DFT results

Q: What does PET-OMat-S (machine-learned potential) give for neutral antisite scandium on the chromium sublattice (Sc_Cr) in cubic ScWCr4 in F-43m, No. 216 (relative to the pure elements, supercell of 24 atoms)?
A: The defect formation enthalpy ΔHf is 1.98 eV.

Q: What does optB88-vdW give for a neutral vacant nitrogen site (Va_N) (site 3 of 3) in monoclinic ordered W0.875Mo0.125N in P2, No. 3 (relative to the pure elements, supercell of 32 atoms) (remark: doubtful: it includes the strain energy of another functional's geometry)?
A: The defect formation enthalpy ΔHf is 0.20 eV.

Task: estimate the HSE06 hybrid DFT result for a neutral P vacancy in Al3PAs2 in C2 (48-atom cell, from the pure elements) (remark: doubtful: it includes the strain energy of another functional's geometry).
Answer: defect formation enthalpy ΔHf 4.65 eV

Q: What does r2SCAN meta-GGA give for the neutral carbon interstitial (C_i) in hexagonal TaW4MoN6 in P-6m2, No. 187 (relative to the pure elements, supercell of 48 atoms) (remark: doubtful)?
A: The defect formation enthalpy ΔHf is 1.93 eV.